First-principles data

IGZO (#160), oxygen vacancies, RTA at 300 K, 1×10²⁰ cm⁻³ neutral defects on Zn1In3-coordinated oxygen sites of the ordered structure; PBEsol (partly with r²SCAN force constants) + T-matrix and Boltzmann transport (remark: the same calculation in r2SCAN missed its lab check; the real, disordered material conducts heat much less well; a lower structure may have been missed; this charge state may not be the stable one); ν at 50% cumulative κL 1.3 THz; mean free path below which phonons carry 50% of the heat 130 nm
zinc-blende gallium monoarsenide (#216), Ge_Ga defect, q = +1, defect density 1×10²⁰ cm⁻³, RTA at 300 K, without phonon-carrier scattering; r²SCAN + T-matrix and Boltzmann transport (remark: this method missed its lab check on dopants that give free carriers; the defect's scattering is probably a little low); ν at 50% cumulative κL 1.7 THz; mean free path below which phonons carry 50% of the heat 190 nm
zinc-blende boron monoarsenide, H_i defect, q = -1, defect density 1×10²⁰ cm⁻³, RTA at 300 K, without phonon-carrier scattering; PBEsol (partly with r²SCAN force constants) + T-matrix and Boltzmann transport (remark: the same calculation in r2SCAN missed its lab check on dopants that give free carriers; from a small supercell, whose images affect the defect strongly); ν at 50% cumulative κL 3.4 THz; mean free path below which phonons carry 50% of the heat 200 nm
B3 aluminum monophosphide, Si_P defect, q = -1, defect density 1×10²⁰ cm⁻³, RTA at 300 K, without phonon-carrier scattering; r²SCAN + T-matrix and Boltzmann transport (remark: this method missed its lab check on dopants that give free carriers; the defect's scattering is probably a little low; the change in the bonds probably reaches beyond the atoms calculated); ν at 50% cumulative κL 3.0 THz; mean free path below which phonons carry 50% of the heat 220 nm
rock-salt magnesium monoxide, Ni_Mg defect, defect conc. 1E20/cm³, zero charge, 2 unpaired e⁻, temp. 300 K, relaxation-time approx.; HSE06 (partly with r²SCAN force constants) + T-matrix and Boltzmann transport (remark: the same calculation in r2SCAN missed its lab check; leaves out scattering by the defect's spin or reorientation); ν at 50% cumulative κL 6.2 THz; mean free path below which phonons carry 50% of the heat 31 nm
zinc-blende GeSi (F-43m), Nb on Si's site, ordered model, charge -1, 2 unpaired electrons, no free-carrier scattering, 1e20 defects/cm³, 300 K, relaxation-time approximation; PBEsol (partly with r²SCAN force constants) + T-matrix and Boltzmann transport (remark: the same calculation in r2SCAN missed its lab check on dopants that give free carriers; leaves out scattering by the defect's spin or reorientation; from a small supercell, whose images affect the defect strongly; the real, disordered material conducts heat much less well); ν at 50% cumulative κL 1.2 THz; mean free path below which phonons carry 50% of the heat 770 nm
diamond cubic elemental silicon, Hf_Si defect, RTA at T = 300 K, 1×10²⁰ cm⁻³ neutral defects, Hf displaced from the lattice site after relaxation; PBEsol (partly with r²SCAN force constants) + T-matrix and Boltzmann transport (remark: the same calculation in r2SCAN missed its lab check; from a small supercell, whose images affect the defect strongly); ν at 50% cumulative κL 1.0 THz; mean free path below which phonons carry 50% of the heat 980 nm
4H-SiC (P63mc), Cl on C's site, 4H polytype, hexagonal (h) C site, charge +3, no free-carrier scattering, 1e20 defects/cm³, 300 K, relaxation-time approximation; r²SCAN + T-matrix and Boltzmann transport (remark: this method missed its lab check on dopants that give free carriers; the defect's scattering is probably a little low); ν at 50% cumulative κL 3.1 THz; mean free path below which phonons carry 50% of the heat 1400 nm
corundum (aluminum(III) oxide), P_Al defect, q = +2, defect density 1×10²⁰ cm⁻³, RTA at 300 K, without phonon-carrier scattering; r²SCAN + T-matrix and Boltzmann transport (remark: this method missed its lab check on dopants that give free carriers; the defect's scattering is probably a little low); ν at 50% cumulative κL 4.5 THz; mean free path below which phonons carry 50% of the heat 65 nm
wurtzite gallium mononitride, Li_Ga defect, q = -2, defect density 1×10²⁰ cm⁻³, RTA at 300 K, without phonon-carrier scattering; r²SCAN + T-matrix and Boltzmann transport (remark: this method missed its lab check on dopants that give free carriers; the defect's scattering is probably a little low); ν at 50% cumulative κL 2.2 THz; mean free path below which phonons carry 50% of the heat 720 nm
monoclinic hafnium(IV) oxide (#14), W_Hf defect, q = +2, defect density 1×10²⁰ cm⁻³, RTA at 300 K, without phonon-carrier scattering; r²SCAN + T-matrix and Boltzmann transport (remark: this method missed its lab check on dopants that give free carriers; the defect's scattering is probably a little low; the change in the bonds probably reaches beyond the atoms calculated; the host's anharmonic force constants fit less well than usual); ν at 50% cumulative κL 2.2 THz; mean free path below which phonons carry 50% of the heat 42 nm
monoclinic gallium sesquioxide, B_Ga defect, tetrahedral Ga site, neutral, B relaxed off the site, 1e20 defects/cm³, 300 K, relaxation-time approximation; HSE06 (partly with r²SCAN force constants) + T-matrix and Boltzmann transport (remark: the same calculation in r2SCAN missed its lab check); ν at 50% cumulative κL 2.1 THz; mean free path below which phonons carry 50% of the heat 72 nm
zinc-blende InAs (F-43m), 300 K, relaxation-time approximation; HSE06 (partly with r²SCAN force constants) + Boltzmann transport (3- and 4-phonon and isotope scattering); ν at 10% cumulative κL 0.41 THz; ν at 50% cumulative κL 1.2 THz; ν at 90% cumulative κL 2.4 THz
carbon (#227), N_C defect, charge state q = 0, spin S = 1/2, defect density 1×10²⁰ cm⁻³, relaxation time approximation at 300 K; PBEsol (partly with r²SCAN force constants) + T-matrix and Boltzmann transport (remark: the same calculation in r2SCAN missed its lab check; leaves out scattering by the defect's spin or reorientation; from a small supercell, whose images affect the defect strongly); ν at 50% cumulative κL 8.1 THz; mean free path below which phonons carry 50% of the heat 920 nm
zinc-blende boron monophosphide, Sb_B defect, q = +2, defect density 1×10²⁰ cm⁻³, RTA at 300 K, without phonon-carrier scattering; PBEsol (partly with r²SCAN force constants) + T-matrix and Boltzmann transport (remark: the same calculation in r2SCAN missed its lab check on dopants that give free carriers; from a small supercell, whose images affect the defect strongly); ν at 50% cumulative κL 5.9 THz; mean free path below which phonons carry 50% of the heat 95 nm
zincite (zinc monoxide), Be_Zn defect, 1e20 neutral defects per cm³ at 300 K, in the relaxation time approximation; PBEsol (partly with r²SCAN force constants) + T-matrix and Boltzmann transport (remark: the same calculation in r2SCAN missed its lab check); ν at 50% cumulative κL 1.9 THz; mean free path below which phonons carry 50% of the heat 140 nm
monoclinic zirconium(IV) oxide, relaxation time approximation (RTA), T = 300 K; r²SCAN + Boltzmann transport (3- and 4-phonon and isotope scattering) (remark: the host's anharmonic force constants fit less well than usual); ν at 10% cumulative κL 0.90 THz; ν at 50% cumulative κL 2.9 THz; ν at 90% cumulative κL 8.3 THz
diamond-cubic Ge (Fd-3m), interstitial Mg, charge +2, no free-carrier scattering, 1e20 defects/cm³, 300 K, relaxation-time approximation; HSE06 (partly with r²SCAN force constants) + T-matrix and Boltzmann transport (remark: the same calculation in r2SCAN missed its lab check on dopants that give free carriers); ν at 50% cumulative κL 1.2 THz; mean free path below which phonons carry 50% of the heat 780 nm
zinc-blende gallium monophosphide, Co_Ga defect, within the relaxation time approximation at 300 K, 1 × 10^20 defects per cm^3, each with charge -1 and 3 unpaired electrons, no scattering by free carriers; PBEsol (partly with r²SCAN force constants) + T-matrix and Boltzmann transport (remark: the same calculation in r2SCAN missed its lab check on dopants that give free carriers; the defect's scattering is probably a little low; leaves out scattering by the defect's spin or reorientation; the change in the bonds probably reaches beyond the atoms calculated); ν at 50% cumulative κL 1.9 THz; mean free path below which phonons carry 50% of the heat 720 nm
bixbyite diindium trioxide, Mg_In defect, In site with C2 symmetry, charge state -1, free-carrier scattering neglected, defect concentration 1 × 10²⁰ cm⁻³, at 300 K, within the RTA; PBEsol (partly with r²SCAN force constants) + T-matrix and Boltzmann transport (remark: the same calculation in r2SCAN missed its lab check on dopants that give free carriers; the defect's scattering is probably a little low); ν at 50% cumulative κL 1.5 THz; mean free path below which phonons carry 50% of the heat 120 nm
wurtzite AlN (P63mc), Cd on Al's site, charge -1, no free-carrier scattering, 1e20 defects/cm³, 300 K, relaxation-time approximation; PBEsol (partly with r²SCAN force constants) + T-matrix and Boltzmann transport (remark: the same calculation in r2SCAN missed its lab check on dopants that give free carriers; the defect's scattering is probably a little low; from a small supercell, whose images affect the defect strongly); ν at 50% cumulative κL 6.2 THz; mean free path below which phonons carry 50% of the heat 59 nm
tetragonal rutile tin(IV) oxide, Al_Sn defect, q = -1, defect density 1×10²⁰ cm⁻³, RTA at 300 K, without phonon-carrier scattering; r²SCAN + T-matrix and Boltzmann transport (remark: this method missed its lab check on dopants that give free carriers; the defect's scattering is probably a little low); ν at 50% cumulative κL 2.7 THz; mean free path below which phonons carry 50% of the heat 84 nm
sphalerite zinc monoselenide, relaxation time approximation (RTA), T = 300 K; r²SCAN + Boltzmann transport (3- and 4-phonon and isotope scattering); ν at 10% cumulative κL 0.46 THz; ν at 50% cumulative κL 1.5 THz; ν at 90% cumulative κL 3.1 THz
BN (F-43m), 300 K, relaxation-time approximation; PBEsol (partly with r²SCAN force constants) + Boltzmann transport (3- and 4-phonon and isotope scattering); ν at 10% cumulative κL 2.6 THz; ν at 50% cumulative κL 11 THz; ν at 90% cumulative κL 20 THz
B3 aluminium arsenide, B_As defect, q = -2, defect density 1×10²⁰ cm⁻³, RTA at 300 K, without phonon-carrier scattering; HSE06 (partly with r²SCAN force constants) + T-matrix and Boltzmann transport (remark: the same calculation in r2SCAN missed its lab check on dopants that give free carriers; the defect's scattering is probably a little low); ν at 50% cumulative κL 1.8 THz; mean free path below which phonons carry 50% of the heat 380 nm
zinc-blende aluminium antimonide, P_Al defect, 1e20 neutral defects per cm³ at 300 K, in the relaxation time approximation; PBEsol (partly with r²SCAN force constants) + T-matrix and Boltzmann transport (remark: the same calculation in r2SCAN missed its lab check; from a small supercell, whose images affect the defect strongly); ν at 50% cumulative κL 1.7 THz; mean free path below which phonons carry 50% of the heat 120 nm
β-trisilicon tetranitride (#176), Sb_Si defect, q = +1, defect density 1×10²⁰ cm⁻³, RTA at 300 K, without phonon-carrier scattering; r²SCAN + T-matrix and Boltzmann transport (remark: this method missed its lab check on dopants that give free carriers; the defect's scattering is probably a little low; may not be converged in the phonon mesh; this method makes the pure crystal's conductivity far too high); ν at 50% cumulative κL 2.8 THz; mean free path below which phonons carry 50% of the heat 160 nm